Simulation summary

compound, symmetry, system, theory, remark, result, measured
Pd₉Zr₂Mg, P4/mmm, "neutral antisite Mg on the Pd sublattice (site 2 of 4), vs. pure elements, 24 atoms/cell", r2SCAN+SOC, doubtful: it includes the strain energy of another functional's geometry, defect formation enthalpy ΔHf 0.5 eV, -
VSe (vanadium monoselenide), Cmcm, "Co-for-vanadium substitution, sublattice concentration 1/16", MACE-MPA-0 (machine-learned potential), doubtful, substitution energy -0.2 eV, -
zinc-blende mercury selenide, F-43m, "Ca-for-Hg substitution, sublattice concentration 1/16", r2SCAN, -, length of lattice vector a 6.207 Å; mean distance between the dopant and its 4 nearest neighbours 2.823 Å; per-atom volume change ΔV/V0 1.161 %, -
Ge₉C, R3m, "(11-20) face, d_slab = 3.9 Å", HSE06, -, E_vac − E_VBM 5.1 eV, -
WCuAl, P3112, "(11-20) surface, 8.8 Å film", r2SCAN, -, E_surf 2.1 J/m², -
MgCd2Zn3S6, P31m, "(10-10) surface, 11.7 Å film", PBEsol, -, electron affinity χ 3.9 eV, -
WReS4, Pmmn, "sheet, 3 layers", vdW-DF3-opt2, -, cleavage energy Ecl 0.4 J/m², -
Ni3InSnS2, R-3m, "neutral In vacancy, 28-atom cell, from the pure elements", PET-OMAD-S (machine-learned potential), -, defect formation enthalpy ΔHf 1.4 eV, -
Al₂In₂AsSb₃, Cm, "neutral antisite As on the In sublattice (site 1 of 4), vs. pure elements, 48 atoms/cell", r2SCAN+rVV10, -, defect formation enthalpy ΔHf 1.4 eV, -
GaCuAu₄, Cmmm, "(010) face, d_slab = 21.7 Å", r2SCAN, -, E_surf 0.8 J/m², -
CuSe2, P63/mmc, "(10-10) surface, 9.8 Å film", HSE06, doubtful: it includes the strain energy of another functional's geometry, E_surf 0.1 J/m², -
Pb₂MgS₂Se, P-3m1, "(10-10) face, d_slab = 14.0 Å", HSE06, -, theoretical Eg^dir 1.606 eV, -
FeAg₂GeSe₄, Pm, "Sb-for-Ge substitution, sublattice concentration 1/4", LDA, doubtful, total magnetization of the cell 0.302 μ_B; maximum spin magnetic moment on a single atom 3.321 μ_B, -
RbCsH₂Cl₄, I422, -, PET-MAD-S 1.6 (machine-learned potential), -, arithmetic mean of the Voigt and Reuss shear moduli 6.40 GPa; Young's modulus (Voigt–Reuss–Hill average) 16.68 GPa; elastic modulus C11 22.46 GPa; elastic modulus C12 11.59 GPa; elastic modulus C13 10.28 GPa; elastic modulus C33 18.36 GPa, -
InZr₄N₃, P6₃/mmc, "C-for-N substitution (site 2 of 2), sublattice concentration 1/18", HSE06, -, density of electronic states g(E) within roughly 0.4 eV on either side of the Fermi level 0.215 states/eV per atom, -
ZrTiCrN₃, I4mm, "(110) face, d_slab = 8.7 Å", BEEF-vdW, -, magnetization M 0.5 μB per atom, -
Bi₂O₂Se (bismuth oxyselenide), C2/c, "(001) face, d_slab = 5.7 Å", HISS, -, E_vac − E_VBM 7.0 eV, "Bi2O2Se (I4/mmm): ionisation energy 5.1 eV (n-type, valence band level)"
HgNaRb₂F₆, I4/m, "Cs-for-Rb substitution, doped with 10% cesium", LDA, "doubtful: the average over energy may be far from the value at the Fermi level itself, and can even change the other way", density of electronic states g(E) within roughly 0.4 eV on either side of the Fermi level 0.503 states/eV per atom, -
K2MnF6, Fm-3m, "Sr substituting for K, 1 in 8", SOGGA11, -, total magnetization of the cell 11 μ_B; maximum spin magnetic moment on a single atom 2.482 μ_B, -
RbCaBrI2, P21/m, "Se substituting for Br, 1 in 6", PBEsol, -, total magnetization of the cell 1 μ_B, -
cation-ordered rock-salt lithium orthoniobate, -, "Au-for-Nb substitution, sublattice concentration 1/4", v2-sregTM, -, theoretical largest energy gap near the Fermi level 2.419 eV; theoretical HOMO-LUMO energy gap ΔEHL 2.419 eV, -
Zn₆Pd₅, C2/m, "Ni-for-Pd substitution (site 3 of 3), sublattice concentration 1/15", HSEsol, -, density of electronic states g(E) within roughly 0.4 eV on either side of the Fermi level 0.237 states/eV per atom, -
IrPTe, P2₁/c, "Sb-for-P substitution, sublattice concentration 1/8", PET-OMat-S (machine-learned potential), -, substitution energy 1.0 eV, -
ZnMoZrHf, P4mm, "(110) face, d_slab = 4.8 Å", HSE12+SOC, -, theoretical band gap Eg 0.0 eV, -